{"compound": "O_i near the a-Hf0.5Zr0.5O2/a-SiO2 interface", "system": "z = 1.2 Å into a-Hf0.5Zr0.5O2 (z = 0 at interface 1), nearest bonded atoms 3 Zr at q = +1 and 3 Zr at q = -2", "method": "HSE06", "remark": "one site in one model; includes a wider rearrangement of the stack; the defect moves or rebonds away from this site; not converged with the cell's size; this method missed its lab check", "transition level above valence band of amorphous Hf0.5Zr0.5O2 (0/-2) [eV]": 1.56, "transition level below conduction band of amorphous Hf0.5Zr0.5O2 (0/-2) [eV]": 3.75, "transition level above valence band of amorphous SiO2 (0/-2) [eV]": 2.32, "transition level below conduction band of amorphous SiO2 (0/-2) [eV]": 5.15}